Simulation summary

Q: What does r2SCAN give for α-In₂Se₃-like monolayer Ga₂S₃ (in a form with sixfold metals and the middle anion centred (AbCaB), on its own relaxed lattice) (remark: not checked against measurements)?
A: The energy relative to the polar form is 442.23 meV per 5-atom cell.

Q: What does PBEsol give for a two-dimensional α-type In₂Se₃ monolayer (at -1% biaxial strain, in a form that is polar, but stacked as AbBaC, on the polar form's lattice) (remark: not checked against measurements)?
A: The energy relative to the polar form is 10.93 meV per 5-atom cell.

Task: estimate the HSE06 on r2SCAN+rVV10 geometries result for α-In₂Se₃-like monolayer Ga₂Se₃ (at -4% biaxial strain, in a form with sixfold metals and the middle anion centred (AbCaB), on the polar form's lattice) (remark: not checked against measurements).
Answer: energy relative to the polar form 325.88 meV per 5-atom cell

Q: What does r2SCAN give for α-In₂Se₃-like monolayer In₂S₃ (at +1% biaxial strain, in a form with sixfold metals and the middle anion moved along a lattice vector, on the polar form's lattice) (remark: not checked against measurements)?
A: The energy relative to the polar form is 48.30 meV per 5-atom cell.